Calculated properties

tetragonal PtLa$_8$Ge$_5$ (space group I-4) by r2SCAN => average net Bader charge per La atom 1.40 e, average net Bader charge per Pt atom -1.88 e, average net Bader charge per Ge atom -1.86 e
monoclinic UScMg$_2$N$_4$ (space group P2/m) by r2SCAN => average net Bader charge per Mg atom 1.71 e, average net Bader charge per Sc atom 1.90 e, average net Bader charge per U atom 2.29 e, average net Bader charge per N atom -1.90 e
orthorhombic La$_6$GeN$_4$ (space group Cmcm) by r2SCAN => average net Bader charge per La atom 1.52 e, average net Bader charge per Ge atom -1.78 e, average net Bader charge per N atom -1.83 e
monoclinic Ga$_3$Sr$_2$Ba$_2$ (space group C2/m) by r2SCAN => average net Bader charge per Ba atom 0.98 e, average net Bader charge per Sr atom 1.20 e, average net Bader charge per Ga atom -1.46 e